Calculated properties

crystal  case  method  remark  0/-1 trap level above the valence band edge of 4H-SiC [eV]  thermodynamic charge-transition level ε(0/-1) below the conduction-band minimum of 4H-SiC [eV]  thermodynamic transition level ε(0/-1) relative to the valence band maximum of amorphous SiO2 [eV]  EC − Et (0/-1, a-SiO2) [eV]  -1/-2 trap level above the valence band edge of 4H-SiC [eV]  thermodynamic charge-transition level ε(-1/-2) below the conduction-band minimum of 4H-SiC [eV]
a C vacancy near the interface of SiO2 on the polar faces of 4H-SiC  5.8 Å into the 4H-SiC from interface 2, the C face, (000-1), of 4H-SiC against SiO2, at a site bonded to 4 Si  HSE06 hybrid DFT  one site in one model; a metastable level; this method missed its lab check  2.73  0.41  5.17  2.30  2.66  0.47